| Formula | Symmetry | Theory | Lowest Γ-point phonon frequency excluding acoustic modes (imaginary reported as negative) [cm-1] |
|---|---|---|---|
| tetragonal CsNaHgSe2 | No. 119 | PET-OMat-S (machine-learned potential) | 34.88 |